| Crystal | Method | Result |
|---|---|---|
| oxygen adlayer on a Re(0001) slab strained by -3% | BEEF-vdW (VASP, free layers: 3, k points: 12, layers: 6) | adsorption energy of atomic oxygen at 1/4 monolayer coverage -3.16 eV; differential adsorption energy of oxygen on going from 1/4 to 1/2 monolayer -3.10 eV; E_ads(O) from 1/2 to 1 ML -2.71 eV |
| chemisorbed oxygen on Ru/Rh(111) capped with one monolayer of Rh | r²SCAN (our DFT code, free layers: 2, k points: 12, layers: 4) | adsorption energy of atomic oxygen at 1/4 monolayer coverage -1.98 eV; differential adsorption energy of oxygen on going from 1/4 to 1/2 monolayer -1.30 eV |
| O/Al/Mo/Al(111) at +2% strain | HSE06 (our DFT code, free layers: 4, k points: 12, layers: 7) | adsorption energy of atomic oxygen at 1/4 monolayer coverage -4.26 eV; work function change at 1/4 ML 0.04 eV |
| chemisorbed oxygen on Tc(0001) | r²SCAN (VASP, free layers: 2, k points: 12, layers: 4) | adsorption energy of atomic oxygen at 1/4 monolayer coverage -3.76 eV; perpendicular O vibrational frequency at 1/4 ML 519 cm-1 |
| oxygen adlayer on an Al(111) slab strained by -4.5% | r²SCAN (VASP, cutoff ev: 650, free layers: 2, k points: 16, layers: 4) | adsorption energy of atomic oxygen at 1/4 monolayer coverage -4.47 eV; perpendicular O vibrational frequency at 1/4 ML 446 cm-1 |
| oxygen adlayer on a Pd(111) slab strained by -3.5% | the mean of r²SCAN and BEEF-vdW | adsorption energy of atomic oxygen at 1/4 monolayer coverage -1.14 eV; perpendicular O vibrational frequency at 1/4 ML 482 cm-1; energy cost of switching the first and second atomic layers with O on the surface 0.00 eV atom⁻¹ |
| chemisorbed O on 1 ML Ir/Pd(111) | the mean of r²SCAN and BEEF-vdW | adsorption energy of atomic oxygen at 1/4 monolayer coverage -2.20 eV; differential adsorption energy of oxygen on going from 1/4 to 1/2 monolayer -1.70 eV; E_ads(O) from 1/2 to 1 ML -0.77 eV; work function change at 1/4 ML 0.14 eV; perpendicular O vibrational frequency at 1/4 ML 442 cm-1; energy cost of switching the first and second atomic layers with O on the surface 0.13 eV atom⁻¹ |
| O_ads on Rh/Ru(0001) capped with one monolayer of Pd | HSE06 (VASP, free layers: 2, k points: 12, layers: 4) | adsorption energy of atomic oxygen at 1/4 monolayer coverage -0.54 eV; work function change at 1/4 ML 0.93 eV |
| oxygen adlayer on a Co(0001) slab strained by -4.5% | r²SCAN (VASP, free layers: 2, k points: 12, layers: 4) | adsorption energy of atomic oxygen at 1/4 monolayer coverage -2.51 eV; differential adsorption energy of oxygen on going from 1/4 to 1/2 monolayer -1.40 eV |
| chemisorbed oxygen on Sc(0001) | the mean of r²SCAN and BEEF-vdW | adsorption energy of atomic oxygen at 1/4 monolayer coverage -6.50 eV; differential adsorption energy of oxygen on going from 1/4 to 1/2 monolayer -6.46 eV; E_ads(O) from 1/2 to 1 ML -6.43 eV; work function change at 1/4 ML 0.05 eV; perpendicular O vibrational frequency at 1/4 ML 283 cm-1; energy cost of switching the first and second atomic layers with O on the surface 0.00 eV atom⁻¹ |
| chemisorbed oxygen on Os/Ir(111) capped with one monolayer of Ir | r²SCAN (VASP, free layers: 2, layers: 4, spin orbit: True) | adsorption energy of atomic oxygen at 1/4 monolayer coverage -1.44 eV; perpendicular O vibrational frequency at 1/4 ML 477 cm-1 |
| chemisorbed oxygen on Tc/Re(0001) capped with one monolayer of Re | BEEF-vdW (VASP, free layers: 2, k points: 12, layers: 4, spin orbit: False) | adsorption energy of atomic oxygen at 1/4 monolayer coverage -3.43 eV; perpendicular O vibrational frequency at 1/4 ML 519 cm-1 |